Simulation summary

1. yttrium aluminum garnet (Y3Al5O12), point defect B_Y: DD-RSH-CAM ZPL energy for electron capture by the +1 charge state 5.60 eV, relaxation energy E_rel (electron capture, initial charge +1) 1.64 eV, mean phonon energy of the q → q − 1 electron-capture transition with q = +1 66 meV, HR factor S, lower limit (e⁻ capture, charge state +1) 24.9, classical CC-diagram barrier to nonradiative electron trapping by a defect of charge +1 2.38 eV, PL peak position for radiative electron capture by the +1 charge state 3.96 eV
2. ZrSiO4 (I41/amd), As on Si's site: r²SCAN with HSE06 band edges (remark: this method missed its lab check on levels) zero-phonon line for hole capture in charge state -1 3.93 eV, relaxation energy for hole capture in charge state -1 1.38 eV, average phonon energy for hole capture in charge state -1 67 meV, lower bound on the electron–phonon coupling strength (Huang–Rhys S) for hole capture at defect charge -1 20.7, classical nonradiative hole-trapping barrier (defect charge -1 before capture) 1.19 eV, emission bandwidth at 300 K for hole capture by a center of charge -1 0.77 eV
3. 2H-MoS2, point defect W_i: HSE06 hybrid DFT (remark: a lower state may be missing; a charge may not be stable; this method missed its lab check on levels) zero-phonon line for hole capture in charge state +1 0.78 eV, relaxation energy for hole capture in charge state +1 0.06 eV, luminescence band maximum for radiative capture of a hole by the defect with charge +1 0.73 eV, emission bandwidth at 300 K for hole capture by a center of charge +1 0.13 eV
4. orthorhombic HfO2 (No. 29), point defect Cr_i: HSE06 hybrid DFT (remark: a lower state may be missing; this method missed its lab check on levels) zero-phonon line for hole capture in charge state +2 3.66 eV, relaxation energy for hole capture in charge state +2 1.12 eV, average phonon energy for hole capture in charge state +2 65 meV, classical nonradiative hole-trapping barrier (defect charge +2 before capture) 1.43 eV, luminescence band maximum for radiative capture of a hole by the defect with charge +2 2.54 eV, emission bandwidth at 300 K for hole capture by a center of charge +2 0.69 eV
5. wurtzite AlN, point defect Pd_i: HSE06 hybrid DFT (remark: a lower state may be missing; this method missed its lab check on levels) ZPL energy for electron capture by the +1 charge state 3.81 eV, relaxation energy E_rel (electron capture, initial charge +1) 0.92 eV, mean phonon energy of the q → q − 1 electron-capture transition with q = +1 74 meV, HR factor S, lower limit (e⁻ capture, charge state +1) 12.5, classical CC-diagram barrier to nonradiative electron trapping by a defect of charge +1 2.25 eV, PL peak position for radiative electron capture by the +1 charge state 2.88 eV
6. 4H-SiC, point defect Zr_C, Wyckoff 2a site, 4-fold coordinated by Si, mean neighbour distance 1.89 Å: DD-RSH-CAM zero-phonon line for hole capture in charge state +1 1.75 eV, relaxation energy for hole capture in charge state +1 0.36 eV, average phonon energy for hole capture in charge state +1 60 meV, classical nonradiative hole-trapping barrier (defect charge +1 before capture) 1.34 eV, luminescence band maximum for radiative capture of a hole by the defect with charge +1 1.39 eV, emission bandwidth at 300 K for hole capture by a center of charge +1 0.38 eV
7. cubic SrTiO3 (Pm-3m), interstitial Ta: DD-RSH-CAM (remark: a lower state may be missing; an unsure finite-size correction; a charge may not be stable; this method missed its lab check on levels) zero-phonon line for hole capture in charge state +4 3.84 eV, relaxation energy for hole capture in charge state +4 1.30 eV, average phonon energy for hole capture in charge state +4 83 meV, lower bound on the electron–phonon coupling strength (Huang–Rhys S) for hole capture at defect charge +4 15.6, classical nonradiative hole-trapping barrier (defect charge +4 before capture) 1.25 eV, luminescence band maximum for radiative capture of a hole by the defect with charge +4 2.55 eV
8. α-TeO2 (No. 92), point defect N_i: r²SCAN with HSE06 band edges (remark: a lower state may be missing) ZPL energy for electron capture by the +3 charge state 2.34 eV, relaxation energy E_rel (electron capture, initial charge +3) 1.24 eV, mean phonon energy of the q → q − 1 electron-capture transition with q = +3 92 meV, classical CC-diagram barrier to nonradiative electron trapping by a defect of charge +3 0.24 eV, PL FWHM (300 K, electron capture, initial charge +3) 0.82 eV
9. tungstenite (WS2) (No. 194), point defect Ge_W: HSE06 hybrid DFT zero-phonon line for hole capture in charge state -2 0.91 eV, relaxation energy for hole capture in charge state -2 0.04 eV, luminescence band maximum for radiative capture of a hole by the defect with charge -2 0.87 eV, emission bandwidth at 300 K for hole capture by a center of charge -2 0.11 eV
10. zinc-blende GaAs, point defect B_i: r²SCAN with HSE06 band edges (remark: a lower state may be missing; a charge may not be stable) zero-phonon line for hole capture in charge state 0 0.94 eV, relaxation energy for hole capture in charge state 0 0.51 eV, emission bandwidth at 300 K for hole capture by a center of charge 0 0.39 eV
11. orthorhombic ordered Hf0.5Zr0.5O2 (No. 65), point defect Ga_Hf: DD-RSH-CAM (remark: this method missed its lab check on levels) ZPL energy for electron capture by the 0 charge state 4.87 eV, relaxation energy E_rel (electron capture, initial charge 0) 1.69 eV, mean phonon energy of the q → q − 1 electron-capture transition with q = 0 49 meV, HR factor S, lower limit (e⁻ capture, charge state 0) 34.3, classical CC-diagram barrier to nonradiative electron trapping by a defect of charge 0 1.50 eV, PL peak position for radiative electron capture by the 0 charge state 3.18 eV
12. hexagonal La2O3, point defect Ce_La: HSE06 hybrid DFT (remark: not checked against measurements) zero-phonon line for hole capture in charge state 0 2.76 eV, relaxation energy for hole capture in charge state 0 1.30 eV, average phonon energy for hole capture in charge state 0 55 meV, lower bound on the electron–phonon coupling strength (Huang–Rhys S) for hole capture at defect charge 0 23.5, classical nonradiative hole-trapping barrier (defect charge 0 before capture) 0.41 eV, luminescence band maximum for radiative capture of a hole by the defect with charge 0 1.46 eV
13. rutile MgF2 (P42/mnm), As on F's site: HSE06 hybrid DFT zero-phonon line for hole capture in charge state +1 4.81 eV, relaxation energy for hole capture in charge state +1 2.66 eV, average phonon energy for hole capture in charge state +1 39 meV, lower bound on the electron–phonon coupling strength (Huang–Rhys S) for hole capture at defect charge +1 67.8, classical nonradiative hole-trapping barrier (defect charge +1 before capture) 0.44 eV, luminescence band maximum for radiative capture of a hole by the defect with charge +1 2.16 eV
14. MgO (Fm-3m), Ni on Mg's site: DD-RSH-CAM (remark: this method missed its lab check on levels) ZPL energy for electron capture by the +1 charge state 6.70 eV, relaxation energy E_rel (electron capture, initial charge +1) 1.37 eV, mean phonon energy of the q → q − 1 electron-capture transition with q = +1 78 meV, HR factor S, lower limit (e⁻ capture, charge state +1) 17.5, classical CC-diagram barrier to nonradiative electron trapping by a defect of charge +1 5.19 eV, PL peak position for radiative electron capture by the +1 charge state 5.33 eV
15. α-Si3N4 (P31c), Er on Si's site, on the 6c site with 4 N neighbours at a mean 1.74 Å: r²SCAN with HSE06 band edges (remark: a charge may not be stable; this method missed its lab check on levels) ZPL energy for electron capture by the 0 charge state 4.62 eV, relaxation energy E_rel (electron capture, initial charge 0) 1.83 eV, PL FWHM (300 K, electron capture, initial charge 0) 0.87 eV
16. zinc-blende InP (F-43m), Bi on P's site: DD-RSH-CAM ZPL energy for electron capture by the +1 charge state 1.28 eV, relaxation energy E_rel (electron capture, initial charge +1) 0.14 eV, mean phonon energy of the q → q − 1 electron-capture transition with q = +1 26 meV, HR factor S, lower limit (e⁻ capture, charge state +1) 5.3, classical CC-diagram barrier to nonradiative electron trapping by a defect of charge +1 2.34 eV, PL peak position for radiative electron capture by the +1 charge state 1.14 eV
17. B3 AlAs, point defect Li_Al: DD-RSH-CAM ZPL energy for electron capture by the -1 charge state 1.43 eV, relaxation energy E_rel (electron capture, initial charge -1) 0.31 eV, mean phonon energy of the q → q − 1 electron-capture transition with q = -1 37 meV, HR factor S, lower limit (e⁻ capture, charge state -1) 8.5, classical CC-diagram barrier to nonradiative electron trapping by a defect of charge -1 1.00 eV, PL peak position for radiative electron capture by the -1 charge state 1.12 eV
18. cubic Cu2O (No. 224), point defect Cr_Cu: HSE06 hybrid DFT (remark: this method missed its lab check on levels) ZPL energy for electron capture by the +1 charge state 1.23 eV, relaxation energy E_rel (electron capture, initial charge +1) 0.10 eV, PL peak position for radiative electron capture by the +1 charge state 1.13 eV, PL FWHM (300 K, electron capture, initial charge +1) 0.17 eV
19. tetragonal ordered Ge0.25Si0.75 (No. 115), point defect Ta_i, ordered alloy: HSE06 hybrid DFT (remark: a lower state may be missing; this method missed its lab check on levels) zero-phonon line for hole capture in charge state 0 0.50 eV, relaxation energy for hole capture in charge state 0 0.08 eV, luminescence band maximum for radiative capture of a hole by the defect with charge 0 0.42 eV, emission bandwidth at 300 K for hole capture by a center of charge 0 0.15 eV
20. zinc-blende AlP (No. 216), point defect Ti_i: HSE06 hybrid DFT (remark: a lower state may be missing; this method missed its lab check on levels) ZPL energy for electron capture by the +2 charge state 1.38 eV, relaxation energy E_rel (electron capture, initial charge +2) 0.18 eV, mean phonon energy of the q → q − 1 electron-capture transition with q = +2 47 meV, HR factor S, lower limit (e⁻ capture, charge state +2) 3.8, classical CC-diagram barrier to nonradiative electron trapping by a defect of charge +2 2.03 eV, PL peak position for radiative electron capture by the +2 charge state 1.21 eV
21. sinoite (Si2ON2), point defect Er_Si: HSE06 hybrid DFT (remark: not checked against measurements) ZPL energy for electron capture by the 0 charge state 5.64 eV, relaxation energy E_rel (electron capture, initial charge 0) 1.39 eV, mean phonon energy of the q → q − 1 electron-capture transition with q = 0 78 meV, classical CC-diagram barrier to nonradiative electron trapping by a defect of charge 0 3.26 eV, PL peak position for radiative electron capture by the 0 charge state 4.25 eV, PL FWHM (300 K, electron capture, initial charge 0) 0.81 eV
22. 2H-MoSe2, point defect Zr_Mo: HSE06 hybrid DFT zero-phonon line for hole capture in charge state -2 0.71 eV, relaxation energy for hole capture in charge state -2 0.04 eV, luminescence band maximum for radiative capture of a hole by the defect with charge -2 0.67 eV, emission bandwidth at 300 K for hole capture by a center of charge -2 0.11 eV
23. hexagonal GaN, point defect Ni_Ga: HSE06 hybrid DFT (remark: this method missed its lab check on levels) zero-phonon line for hole capture in charge state -1 1.71 eV, relaxation energy for hole capture in charge state -1 0.50 eV, average phonon energy for hole capture in charge state -1 72 meV, lower bound on the electron–phonon coupling strength (Huang–Rhys S) for hole capture at defect charge -1 7.0, classical nonradiative hole-trapping barrier (defect charge -1 before capture) 0.72 eV, luminescence band maximum for radiative capture of a hole by the defect with charge -1 1.20 eV
24. cubic diamond (C), point defect Cr_i: r²SCAN with HSE06 band edges (remark: a lower state may be missing) zero-phonon line for hole capture in charge state -1 3.80 eV, relaxation energy for hole capture in charge state -1 0.14 eV, average phonon energy for hole capture in charge state -1 120 meV, lower bound on the electron–phonon coupling strength (Huang–Rhys S) for hole capture at defect charge -1 1.1, classical nonradiative hole-trapping barrier (defect charge -1 before capture) 24.51 eV, emission bandwidth at 300 K for hole capture by a center of charge -1 0.30 eV
25. monoclinic ZrO2 (P21/c), As on O's site, on the 4e site with 3 Zr + 1 O neighbours at a mean 2.21 Å: r²SCAN with HSE06 band edges (remark: this method missed its lab check on levels) zero-phonon line for hole capture in charge state -1 3.34 eV, relaxation energy for hole capture in charge state -1 0.95 eV, average phonon energy for hole capture in charge state -1 56 meV, lower bound on the electron–phonon coupling strength (Huang–Rhys S) for hole capture at defect charge -1 17.1, classical nonradiative hole-trapping barrier (defect charge -1 before capture) 1.51 eV, emission bandwidth at 300 K for hole capture by a center of charge -1 0.61 eV
26. rutile TiO2 (P42/mnm), F on O's site: HSE06 hybrid DFT (remark: this method missed its lab check on levels) zero-phonon line for hole capture in charge state 0 3.21 eV, relaxation energy for hole capture in charge state 0 0.97 eV, average phonon energy for hole capture in charge state 0 82 meV, lower bound on the electron–phonon coupling strength (Huang–Rhys S) for hole capture at defect charge 0 11.8, classical nonradiative hole-trapping barrier (defect charge 0 before capture) 1.30 eV, luminescence band maximum for radiative capture of a hole by the defect with charge 0 2.24 eV
27. wurtzite CdSe (No. 186), point defect Ti_i: DD-RSH-CAM (remark: a lower state may be missing; this method missed its lab check on levels) ZPL energy for electron capture by the +3 charge state 1.77 eV, relaxation energy E_rel (electron capture, initial charge +3) 0.38 eV, mean phonon energy of the q → q − 1 electron-capture transition with q = +3 21 meV, HR factor S, lower limit (e⁻ capture, charge state +3) 18.2, classical CC-diagram barrier to nonradiative electron trapping by a defect of charge +3 1.27 eV, PL peak position for radiative electron capture by the +3 charge state 1.39 eV
28. γ-InSe (R3m), interstitial Mo: HSE06 hybrid DFT (remark: a lower state may be missing; this method missed its lab check on levels) zero-phonon line for hole capture in charge state +1 0.75 eV, relaxation energy for hole capture in charge state +1 0.17 eV, average phonon energy for hole capture in charge state +1 17 meV, lower bound on the electron–phonon coupling strength (Huang–Rhys S) for hole capture at defect charge +1 9.8, classical nonradiative hole-trapping barrier (defect charge +1 before capture) 0.49 eV, luminescence band maximum for radiative capture of a hole by the defect with charge +1 0.58 eV
29. rhombohedral BaTiO3, point defect Cr_i: r²SCAN with HSE06 band edges (remark: a lower state may be missing) ZPL energy for electron capture by the +3 charge state 2.27 eV, relaxation energy E_rel (electron capture, initial charge +3) 0.77 eV, mean phonon energy of the q → q − 1 electron-capture transition with q = +3 72 meV, HR factor S, lower limit (e⁻ capture, charge state +3) 10.6, classical CC-diagram barrier to nonradiative electron trapping by a defect of charge +3 0.74 eV, PL FWHM (300 K, electron capture, initial charge +3) 0.59 eV
30. B-Nb2O5 (No. 15), point defect In_Nb: r²SCAN with HSE06 band edges + a polaron self-interaction correction (remark: a charge may not be stable) ZPL energy for electron capture by the -1 charge state 2.95 eV, relaxation energy E_rel (electron capture, initial charge -1) 1.33 eV, mean phonon energy of the q → q − 1 electron-capture transition with q = -1 54 meV, HR factor S, lower limit (e⁻ capture, charge state -1) 24.9, classical CC-diagram barrier to nonradiative electron trapping by a defect of charge -1 0.49 eV, PL FWHM (300 K, electron capture, initial charge -1) 0.71 eV
31. 2H-WSe2 (P63/mmc), Fe on W's site: HSE06 hybrid DFT (remark: this method missed its lab check on levels) ZPL energy for electron capture by the 0 charge state 0.87 eV, relaxation energy E_rel (electron capture, initial charge 0) 0.08 eV, PL peak position for radiative electron capture by the 0 charge state 0.79 eV, PL FWHM (300 K, electron capture, initial charge 0) 0.15 eV
32. α-quartz GeO2 (No. 152), point defect Mo_i: r²SCAN with HSE06 band edges (remark: a lower state may be missing; an unsure finite-size correction) zero-phonon line for hole capture in charge state +2 2.95 eV, relaxation energy for hole capture in charge state +2 2.50 eV, average phonon energy for hole capture in charge state +2 32 meV, classical nonradiative hole-trapping barrier (defect charge +2 before capture) 0.02 eV